* Hf(CH3O)4 + AlCl3 → Hf(CH3O)3Cl + Al(CH3O)Cl2 (gas-phase ligand exchange): CCSD(T)//ωB97X-D3(BJ) (remark: not checked against measurements) enthalpy of reaction at 298 K -21.0 kJ/mol
* CuI + BCl3 → CuCl + BCl2I (gas-phase ligand exchange): ωB97M-V//ωB97X-D3(BJ) (remark: not checked against measurements) enthalpy of reaction at 298 K 71.4 kJ/mol, reaction Gibbs energy Δ_rG at 100 °C and 1 bar 67.3 kJ/mol, reaction Gibbs energy Δ_rG at 200 °C and 1 bar 66.2 kJ/mol, reaction Gibbs energy Δ_rG at 300 °C and 1 bar 65.1 kJ/mol, reaction Gibbs energy Δ_rG at 400 °C and 1 bar 64.0 kJ/mol
* RuOF4 + SiCl4 → RuOClF3 + SiCl3F (gas-phase ligand exchange): r²SCAN-D4//ωB97X-D3(BJ) (remark: not checked against measurements) enthalpy of reaction at 298 K -88.5 kJ/mol
* gas-phase ligand exchange Cu(iPr-amd) + SiH2I2 → CuI + SiH2IN(C(CH3)(NCH(CH3)2))(CH(CH3)2), iPr-amd: N,N'-diisopropylacetamidinate: r²SCAN-D4//ωB97X-D3(BJ) (remark: not checked against measurements) enthalpy of reaction at 298 K -93.7 kJ/mol
* homogeneous gas-phase abstraction Rh(η5-C5H4Et)(CO)2 + NH2 → Rh(cyclo[C(CHCH3)CHCHCHCH])(CO)2 + NH3: r²SCAN-D4//ωB97X-D3(BJ) (remark: the same calculation in ωB97M-V missed its lab check on transition metals' reaction enthalpies) enthalpy of reaction at 298 K -88.4 kJ/mol
* gas-phase abstraction Ti(CH3)2Cp2 + H → Ti(CH2)(CH3)Cp2 + H2: PBE0-D3(BJ)//ωB97X-D3(BJ) (remark: the same calculation in ωB97M-V missed its lab check on transition metals' reaction enthalpies) enthalpy of reaction at 298 K -25.1 kJ/mol
* ReF6 + SiHCl3 → Re(SiCl3)F5 + HF (silylation, gas phase): ωB97M-V//ωB97X-D3(BJ) (remark: not checked against measurements; strong spin-orbit coupling is left out) enthalpy of reaction at 298 K 59.1 kJ/mol, reaction Gibbs energy Δ_rG at 100 °C and 1 bar 62.5 kJ/mol, reaction Gibbs energy Δ_rG at 200 °C and 1 bar 64.3 kJ/mol, reaction Gibbs energy Δ_rG at 300 °C and 1 bar 66.0 kJ/mol, reaction Gibbs energy Δ_rG at 400 °C and 1 bar 67.8 kJ/mol
* gas-phase ligand exchange Ti(N(CH3)2)2Cl2 + AlH3 → TiH(N(CH3)2)2Cl + AlH2Cl: PW6B95-D3(BJ)//ωB97X-D3(BJ) (remark: not checked against measurements) enthalpy of reaction at 298 K 30.5 kJ/mol
* gas-phase formation of TaBr2Cl3 and HBr from TaBr3Cl2 and HCl by protonolysis: ωB97M-V//ωB97X-D3(BJ) (remark: this method missed its lab check on transition metals' reaction enthalpies) enthalpy of reaction at 298 K -3.2 kJ/mol, reaction Gibbs energy Δ_rG at 100 °C and 1 bar -7.5 kJ/mol, reaction Gibbs energy Δ_rG at 200 °C and 1 bar -8.8 kJ/mol, reaction Gibbs energy Δ_rG at 300 °C and 1 bar -10.0 kJ/mol, reaction Gibbs energy Δ_rG at 400 °C and 1 bar -11.3 kJ/mol
* SnHCl3 + AlH3 → SnH2Cl2 + AlH2Cl (gas-phase ligand exchange): r²SCAN-D4//ωB97X-D3(BJ) (remark: not checked against measurements) enthalpy of reaction at 298 K -86.8 kJ/mol
* the gas-phase ligand exchange WH3F3 + BH3 → WH4F2 + BH2F: PBE0-D3(BJ)//ωB97X-D3(BJ) (remark: not checked against measurements) enthalpy of reaction at 298 K -34.7 kJ/mol
* gas-phase reaction Ru(cymene) + Si(OH)(NH2)3 → RuH(OSi(NH2)3)(cymene), second reactant: a molecular model of a silanol on nitride; surface modeled: silicon nitride; cymene: p-cymene: ωB97M-V//ωB97X-D3(BJ) (ωB97X-V for some structures) (remark: not checked against measurements; the new group bends back onto the metal, which a surface may not allow) enthalpy of reaction at 298 K -235.5 kJ/mol, reaction Gibbs energy Δ_rG at 100 °C and 1 bar -148.9 kJ/mol, reaction Gibbs energy Δ_rG at 200 °C and 1 bar -124.4 kJ/mol, reaction Gibbs energy Δ_rG at 300 °C and 1 bar -99.9 kJ/mol, reaction Gibbs energy Δ_rG at 400 °C and 1 bar -75.3 kJ/mol